Calculated properties

Q: What does DFT (r2SCAN) give for substitutional Mg on the Ni sublattice at an anti-phase boundary on (110) in NiAl (nickel monoaluminide) (space group Pm-3m, cubic) (R = 1/2[1-11], after in-plane sliding away from the ideal structure) (remark: not checked against measurements)?
A: The ΔE_seg (site adjacent to the fault plane, nearest position, negative = segregation favored) is -0.427 eV.

Task: estimate the PBEsol on r2SCAN geometries result for Te_Cu at the unstable stacking fault along the 1/6[11-2] slip path on (111) in Cu (copper) (space group Fm-3m, cubic) (remark: not checked against measurements).
Answer: ΔE_seg (site adjacent to the fault plane, nearest position, negative = segregation favored) -0.218 eV

Task: estimate the PBEsol on r2SCAN geometries result for Sn_Nb at the unstable stacking fault along the 1/2[1-11] slip path on (110) in Nb (columbium) (space group Im-3m, cubic) (remark: not checked against measurements).
Answer: ΔE_seg (site adjacent to the fault plane, nearest position, negative = segregation favored) 0.018 eV

Task: estimate the PBEsol on r2SCAN geometries result for Rh on Ir's site at the intrinsic stacking fault on (111) in Ir (space group Fm-3m) (remark: not checked against measurements).
Answer: ΔE_seg (site adjacent to the fault plane, nearest position, negative = segregation favored) -0.048 eV

Q: What does r2SCAN+rVV10 on rescaled rev-vdW-DF2 geometries give for Sb substituting for one Ta atom at a depth of 1.2 Å in Si-terminated TaSi2(10-12) (off-site relaxation of Sb) (remark: the same calculation in rev-vdW-DF2 missed its lab check on pure metals; reference state: metastable, as a structure with a displaced host atom lies lower)?
A: The energy of the impurity at this site relative to the same kind of site 4.2 Å deep (negative means more stable here) is -3.68 eV.

Task: estimate the PBEsol on rescaled r2SCAN geometries (VASP) result for one Pb atom replacing Si at a (6,2) stacking fault (double Shockley type) on the (0001) plane of SiC (carborundum) (space group P63mc, hexagonal) (polytype 4H, Zhdanov numbers along the outward normal of the Si face, net charge 0) (remark: not checked against measurements).
Answer: segregation energy at the site closest to the fault plane (relative to the bulk hexagonal site, negative if bound) 0.038 eV and segregation energy E_seg for the most favorable site near the fault (referenced to the hexagonal site in the bulk, negative values indicate attraction) 0.037 eV

Task: estimate the HSE06 on r2SCAN geometries result for interstitial Fe atom at a coherent twin interface on the (111) plane of Si (elemental silicon) (space group Fd-3m, cubic) (q = 0) (remark: not checked against measurements).
Answer: ΔE_seg, most favourable site in the fault, negative values favouring segregation 0.080 eV

Task: estimate the RPBE on r2SCAN geometries result for Zr_Rh at the ISF on the (111) plane in Rh (metallic rhodium) (space group Fm-3m, cubic) (remark: not checked against measurements).
Answer: ΔE_seg (site adjacent to the fault plane, nearest position, negative = segregation favored) -0.184 eV

Q: What does PBEsol on r2SCAN geometries give for Be_Zn at the ISF on the (111) plane in ZnTe (zinc telluride) (space group F-43m, cubic) (q = 0) (remark: not checked against measurements)?
A: The ΔE_seg (site adjacent to the fault plane, nearest position, negative = segregation favored) is 0.011 eV and the ΔE_seg (most favorable site near the fault, negative = segregation favored) is -0.002 eV.

Q: What does r2SCAN (VASP) give for B on Ga's site at the antiphase boundary on (110) in GaSb (space group F-43m) (charge 0) (remark: not checked against measurements)?
A: The ΔE_seg (site adjacent to the fault plane, nearest position, negative = segregation favored) is -0.230 eV.

Q: What does DFT (r2SCAN) give for Ge on Al's site at the antiphase boundary on (112) in RuAl (space group Pm-3m) (with a shift of 1/2[11-1], after sliding sideways from the ideal structure) (remark: not checked against measurements)?
A: The ΔE_seg (site adjacent to the fault plane, nearest position, negative = segregation favored) is 0.161 eV.

Task: estimate the RPBE on r2SCAN geometries result for substitutional Mn on the Rh sublattice at an anti-phase boundary on (110) in RhAl (rhodium aluminide) (space group Pm-3m, cubic) (R = 1/2[1-11], after in-plane sliding away from the ideal structure) (remark: not checked against measurements; this method finds another magnetic state).
Answer: ΔE_seg (site adjacent to the fault plane, nearest position, negative = segregation favored) -0.342 eV

Task: estimate the r2SCAN (VASP) result for Ge-site C substitution at the I3 (T2) fault lying in the (0001) plane of Ge (germanium) (space group P63/mmc, hexagonal) (q = 0) (remark: not checked against measurements).
Answer: ΔE_seg (site adjacent to the fault plane, nearest position, negative = segregation favored) 0.002 eV, ΔE_seg (most favorable site near the fault, negative = segregation favored) -0.044 eV and Δγ per 1% of sites (dilute random solution estimate) 1.9 mJ/m²

Q: What does DFT (r2SCAN) give for Ag_Ru at the unstable stacking fault along the 1/3[-12-10] slip path on (10-10) in Ru (elemental ruthenium) (space group P63/mmc, hexagonal) (remark: not checked against measurements; the reference site may not be converged)?
A: The ΔE_seg (site adjacent to the fault plane, nearest position, negative = segregation favored) is -0.586 eV.

Q: What does r2SCAN+rVV10 on rescaled rev-vdW-DF2 geometries give for Br in place of one Rh atom 0.5 Å below the Si-terminated MnP-type RhSi(011) surface (axes b < a < c, Br relaxes off the site) (remark: the same calculation in rev-vdW-DF2 missed its lab check on pure metals; metastable, as the impurity lies lower away from the site; reference state: a whole plane shifted sideways, so it may depend on the slab's size; reference state: metastable, as a structure with a displaced host atom lies lower)?
A: The energy of the impurity at this site relative to the same kind of site 3.3 Å deep (negative means more stable here) is -4.21 eV.

Q: What does RPBE on rescaled rev-vdW-DF2 geometries give for substitutional Ge at the Si site 3.0 Å below the Co/Si-terminated CoSi(100) surface (remark: the same calculation in rev-vdW-DF2 missed its lab check on pure metals)?
A: The energy of the impurity at this site relative to the same kind of site 4.4 Å deep (negative means more stable here) is -0.03 eV.

Task: estimate the PBEsol on r2SCAN geometries result for Cu on Cd's site at the intrinsic stacking fault on (111) in CdTe (space group F-43m) (charge -1) (remark: not checked against measurements).
Answer: dopant segregation energy at the site closest to the fault plane, taken from the side of the polar fault with the lower dopant energy, negative values meaning segregation is favored 0.040 eV and dopant segregation energy at the most favorable site near the fault, taken from the side of the polar fault with the lower dopant energy, negative values meaning segregation is favored 0.022 eV

Q: What does PBEsol on r2SCAN geometries give for Sc_Pt at the ISF on the (111) plane in Pt (platinum) (space group Fm-3m, cubic) (remark: not checked against measurements)?
A: The ΔE_seg (site adjacent to the fault plane, nearest position, negative = segregation favored) is -0.095 eV and the ΔE_seg (most favorable site near the fault, negative = segregation favored) is -0.114 eV.

Q: What does DFT (r2SCAN) give for interstitial Na atom at a coherent twin interface on the (111) plane of InAs (indium monoarsenide) (space group F-43m, cubic) (rotational twin, defect charge q = +1) (remark: not checked against measurements)?
A: The minimum segregation energy over sites in the planar fault, for the side of the polar fault on which the defect has the lower energy, negative if bound to the fault is -0.266 eV.

Task: estimate the HSE06 on r2SCAN geometries result for zirconium replacing gallium at the prismatic stacking fault on the (11-20) plane in GaN (gallium mononitride) (space group P63mc, hexagonal) (shift vector 1/2[1-101], supercell charge +1) (remark: not checked against measurements).
Answer: ΔE_seg (site adjacent to the fault plane, nearest position, negative = segregation favored) -0.105 eV

Task: estimate the BEEF-vdW on rescaled rev-vdW-DF2 geometries result for Ni in place of one Si atom 3.1 Å below the Ni-terminated δ-Ni2Si(100) surface (shortest axis b, longest axis c) (remark: the same calculation in rev-vdW-DF2 missed its lab check on pure metals).
Answer: energy of the impurity at this site relative to the same kind of site 3.5 Å deep (negative means more stable here) 0.25 eV

Q: What does r2SCAN+rVV10 on rescaled rev-vdW-DF2 geometries give for P in place of one Zr atom 4.3 Å below the Si-terminated ZrSi2(021) surface (axes c < a < b, P relaxes off the site) (remark: the same calculation in rev-vdW-DF2 missed its lab check on pure metals; reference state: metastable, as a structure with a displaced host atom lies lower)?
A: The energy of the impurity at this site relative to the same kind of site 4.6 Å deep (negative means more stable here) is 0.16 eV.

Task: estimate the r2SCAN (VASP) result for Sn_Au at the ISF on the (111) plane in Au (gold) (space group Fm-3m, cubic) (remark: not checked against measurements).
Answer: ΔE_seg (site adjacent to the fault plane, nearest position, negative = segregation favored) -0.085 eV

Task: estimate the PBEsol on rescaled r2SCAN geometries (VASP) result for Ca on Ag's site at the intrinsic stacking fault on (111) in Ag (space group Fm-3m) (remark: not checked against measurements).
Answer: ΔE_seg (site adjacent to the fault plane, nearest position, negative = segregation favored) -0.032 eV